DFT results

compound; space group; case; functional; remark; result
SrV6O11; P63/mmc; (10-11) surface, ending in O (out of 4 O) over V; r²SCAN; -; electron work function 3.4 eV
HgCd3Te4; I-42m; native cadmium interstitial (Cd_i), growth conditions giving the lowest defect formation energy; r2SCAN+rVV10 with HSE06 band edges; further charges may be stable; formation energy for EF in the middle of the band gap 1.27 eV
cubic BAs; -; defect pair of a vacancy on the boron sublattice and a vacancy on the arsenic sublattice (VB–VAs); HSE; "v_As–v_B can rearrange into a lower defect; v_As(-1) can rearrange into a lower defect"; pairing energy (positive means attraction) for V_As^{-1} + V_B^{-2} → (V_As–V_B)^{-3} 1.87 eV
zinc-blende GaSb; F-43m; Zn on Ga's site next to a vacancy of Sb; HSE; -; "metastable (+2/+1) thermodynamic transition level above the valence band edge 0.27 eV; metastable (+2/+1) thermodynamic transition level below the conduction band edge 0.49 eV; metastable (0/-1) thermodynamic transition level above the valence band edge 0.65 eV; metastable (0/-1) thermodynamic transition level below the conduction band edge 0.10 eV"
Ba3MnN3; P63/m; -; r²SCAN; -; "shortest Mn–N distance 1.71 Å; shortest Ba–N distance 2.81 Å"
AgIn2PSe2; I-4m2; In on Ag's site; HSE; further charges may be stable; "(+2/+1) thermodynamic transition level above the valence band edge 0.82 eV; (+2/+1) thermodynamic transition level below the conduction band edge 0.04 eV; (+1/0) thermodynamic transition level above the valence band edge 0.85 eV; (+1/0) thermodynamic transition level below the conduction band edge 0.01 eV"
BaAgSeI; R-3m; -; r2SCAN+rVV10; -; "monolayer thickness t (top to bottom atomic plane) 11.40 Å; single-layer strain on separation from the parent crystal 0.0 %; bulk layer spacing d 14.73 Å; d_min (interlayer, atom to atom) 4.30 Å"
Sr3Ga2P4; C2/c; Ga on P's site, site 8f at 0.12 0.32 0.02; r2SCAN with HSE06 band edges; -; "zero-phonon line (ZPL) for electron capture at q = 0 1.08 eV; relaxation energy for electron capture in charge state 0 0.35 eV; mean phonon energy of the q → q − 1 electron-capture transition with q = 0 22 meV; lower limit of the Huang-Rhys parameter for electron capture at q = 0 15.9; classical ΔEb for nonradiative electron capture at charge 0 0.37 eV; vertical emission energy for radiative electron capture by the 0 state 0.72 eV"
La3Pd4; R-3; (14-50) face, Pd termination above La; r²SCAN; -; Δz of surface Pd (positive away from the slab center) -0.34 Å
Cu10Te4S13; Cm; N on S's site, site 2a at 0.96 0 0.22, in the growth that favours it most; r2SCAN with HSE06 band edges; further charges may be stable; charge-state -1 formation energy (EF at the VB maximum) 3.90 eV
Sc2Te3; P2_1/m; (0 0 1) face, Te termination above Sc; r2SCAN+rVV10; -; Δz of surface Te (positive away from the slab center) 0.15 Å
Zr3N4; Pnma; interstitial Li; HSE; -; "(+1/0) thermodynamic transition level above the valence band edge 1.98 eV; (+1/0) thermodynamic transition level below the conduction band edge 0.00 eV"
BN; F-43m; C on N's site next to Si on B's site; HSE; -; "total magnetisation (charge state +1) 1 μB; total magnetisation (charge state 0) 0 μB"
Cu2In2SeS3; C2; interstitial hydrogen (H_i); HSE; -; "(+1/0) thermodynamic transition level above the valence band edge 1.08 eV; (+1/0) thermodynamic transition level below the conduction band edge 0.01 eV"
Heusler Ni2TaGa; -; (1 1 0) face, Ni2TaGa termination above Ni2TaGa; r²SCAN; -; electron work function 4.5 eV
Ta2Ge; Pnma; (0 0 1) face, Ta termination above Ge; r²SCAN; -; Δz of surface Ta (positive away from the slab center) -0.42 Å